Computed values

* SrAl2 (#141): r2SCAN heat of formation -0.3 eV/atom
* CsRbAuP (#11): RPA@r2SCAN heat of formation -0.5 eV/atom